Calculated properties

1. HfSiO4 in I4_1/amd, zinc on the hafnium site, net magnetization 2 μB (q = +2), 1 μB (q = +1): DD-r2SCAN (remark: the same atoms are lower as another defect; from an extrapolated curve; such values missed their lab check) relaxation energy (charge +2, from the geometry of charge +1) 1.22 eV, Huang Rhys factor (charge +2, from the geometry of charge +1) 35
2. m-HfO2, lanthanum on the hafnium site adjacent to zirconium on the hafnium site, net magnetization 3 μB (q = +2), 2 μB (q = +1): HISS (remark: from an extrapolated curve; such values missed their lab check) relaxation energy (charge +2, from the geometry of charge +1) 1.34 eV, Huang Rhys factor (charge +2, from the geometry of charge +1) 44
3. sinoite (Si2N2O), germanium on the silicon site, net magnetization 1 μB (q = -1), 0 μB (q = -2): HISS (remark: one charge is never the lowest (negative U); it has rearranged away from the named sites; the same atoms are lower as another defect; such values missed their lab check) relaxation energy (charge -1, from the geometry of charge -2) 2.37 eV, relaxation energy (charge -2, from the geometry of charge -1) 2.21 eV
4. rutile TiO2, magnesium on the titanium site, spin magnetic moments of 0 and 1 μB in charge states 0 and -1, respectively, metastable in charge state -1: hybrid DFT (HSE06) (remark: the same atoms are lower as another defect; one charge is never the lowest (negative U); depends on the cell's size; such values missed their lab check) relaxation energy (charge 0, from the geometry of charge -1) 0.95 eV, Huang Rhys factor (charge 0, from the geometry of charge -1) 17, effective phonon energy (charge 0, along the 0/-1 configuration coordinate) 47 meV, effective phonon energy (charge -1, along the 0/-1 configuration coordinate) 43 meV